Simulation summary

| Compound | Space group | System | Functional | EA [eV] |
|---|---|---|---|---|
| monoclinic GaTe | - | isolated sheet, 1 ML | PBE+D3(BJ) | 3.73 |
| YScN2 | P4/mmm | (110) surface, 11.8 Å film | PBE | 3.11 |